First-principles data

La3Te2S (space group P-3m1); TASK; density of states within about 0.2 eV of the Fermi energy: 0.607 states/eV per atom
CaZnPb (space group P63mc); LDA; density of states within about 0.2 eV of the Fermi energy: 0.148 states/eV per atom
orthorhombic Fe$_{3}$PtNi$_{2}$(1 0 0) (space group Pmma, No. 51), 5.5 Å thick layer; r²SCAN; density of states within about 0.2 eV of the Fermi energy: 0.747 states/eV per atom; spin polarisation near the Fermi level: -72.53 %; largest local magnetic moment (spin contribution): 3.319 μB
monoclinic Zr$_{8}$N$_{3}$O$_{2}$(1 1 0) (space group C2/m, No. 12), 16.5 Å thick layer; r2SCAN+D3(BJ)-ATM; density of states within about 0.2 eV of the Fermi energy: 0.551 states/eV per atom
orthorhombic W$_{2}$B$_{3}$(1 0 0) (space group Imm2, No. 44), 7.6 Å thick layer; HSE; density of states within about 0.2 eV of the Fermi energy: 0.252 states/eV per atom
monoclinic Fe$_{9}$Ge(0 1 0) (space group C2/m, No. 12), 6.0 Å thick layer; HSE12s; density of states within about 0.2 eV of the Fermi energy: 0.319 states/eV per atom; spin polarisation near the Fermi level: -37.46 %; largest local magnetic moment (spin contribution): 3.352 μB
LaYRhCu, (110)-cut slab, film thickness ~10 Å; HSE (remark: doubtful); density of states within about 0.2 eV of the Fermi energy: 0.661 states/eV per atom
BaSr$_{2}$Zn, (110)-cut slab, about 8 Å thick, orientation given in the ordered crystal's axes, with lanthanum in place of the outermost barium; HSE12s+SOC; density of states within about 0.2 eV of the Fermi energy: 0.989 states/eV per atom
tetragonal ScTiO (space group P4/nmm, No. 129); GGA-PBEsol; density of states within about 0.2 eV of the Fermi energy: 0.715 states/eV per atom; G$_{VRH}$: 85.12 GPa; VRH Young's modulus: 216.5 GPa; elastic modulus C$_{11}$: 248.5 GPa; elastic modulus C$_{12}$: 108.8 GPa; elastic modulus C$_{13}$: 119.0 GPa
Sc3Pd2In3 (space group P-62m), (10-10) surface, 19.2 Å film; OFR2; density of states within about 0.2 eV of the Fermi energy: 0.695 states/eV per atom
monoclinic MgHf$_{5}$N$_{6}$(0 1 0) (space group C2/m, No. 12), 9.5 Å thick layer; vdW-DF2; density of states within about 0.2 eV of the Fermi energy: 0.426 states/eV per atom
tetragonal LaYAl$_{2}$ (space group P4/mmm, No. 123); vdW-DF3-opt1; density of states within about 0.2 eV of the Fermi energy: 0.448 states/eV per atom; mean carrier speed at the Fermi energy: 4.544 10⁵ m/s
monoclinic PtSeTe(0 1 0) (space group C2/m, No. 12), 8.0 Å thick layer; GGA-PBEsol; density of states within about 0.2 eV of the Fermi energy: 0.626 states/eV per atom
tetragonal NiFe(1 0 1) (space group I4$_{1}$/amd, No. 141), 12.5 Å thick layer; BEEF-vdW; density of states within about 0.2 eV of the Fermi energy: 1.146 states/eV per atom; spin polarisation near the Fermi level: -73.63 %; largest local magnetic moment (spin contribution): 2.872 μB
IrPtGe$_{4}$, (110)-cut slab, thickness ≈ 8 Å, Pd substituted for the outermost Ir; HSE; density of states within about 0.2 eV of the Fermi energy: 0.324 states/eV per atom
monoclinic BaSrRhO$_{3}$(1 0 0) (space group C2/m, No. 12), 19.6 Å thick layer; GGA-PBEsol; density of states within about 0.2 eV of the Fermi energy: 0.352 states/eV per atom